Computed values

Crystal, Space group, Functional, Remark, Elastic Debye temperature [K]
LaY4LiS8, No. 82, DFT-PBEsol, -, 369.8
Ca2MgTe3, P-3m1, DFT-PBEsol, -, 253.7
CaTaO3, No. 127, N12, -, 479.6
RbSnAs, No. 156, DFT-PBEsol, -, 185.0
K2AlInTe4, I-42m, DFT (LDA), -, 183.0
MoCoAl2, No. 123, DFT-PBEsol, not the ground state; doubtful, 487.9
LiCd2GaS4, No. 121, DFT-PBEsol, -, 259.6
Be2CdZnSe4, No. 160, DFT-PBEsol, -, 296.1